We ran r2SCAN+rVV10 on r2SCAN geometries on interstitial Ni in a-C:H (36 at.% H) (charge 0, mean over cells) (remark: not checked against measurements; the glass is a bond-switching model; an electronic state is unsure; a lower path may be missing) and found that its barrier for 10 Å migration out of its deepest site is 2.57 eV.

We ran r2SCAN on an interstitial metal atom, Ti, in organosilicate low-k dielectric (SiCOH) with [CH3]/[Si] = 2/3 (charge +1, mean over cells) (remark: not checked against measurements; the glass is a bond-switching model; an electronic state is unsure; a lower path may be missing) and found that its barrier for 10 Å migration out of its deepest site is 2.50 eV.

When a single Nb atom inserted into an amorphous SiCN:H network with 39 at.% H (charge 0, mean over cells) is calculated with DD-PBE0 on r2SCAN geometries (remark: not checked against measurements; the glass is a bond-switching model; a saddle is unconfirmed; a lower path may be missing; charge or spin leaves the guest in some cells; an electronic state is unsure), the barrier for 10 Å migration out of its deepest site is 4.26 eV.

We ran r2SCAN+rVV10 on r2SCAN geometries on molybdenum interstitial in amorphous Al3O3N (charge 0, mean over cells) (remark: not checked against measurements; a learned potential made the glass; an electronic state is unsure) and found that its barrier for 10 Å migration out of its deepest site is 3.59 eV.